First-principles data

Within DFT-PBEsol, Cd4SSeTe2 (Amm2) is found to have a S-wave velocity of the polycrystalline material of 1.619 km s⁻¹ and a ΘD (elastic) of 174.5 K.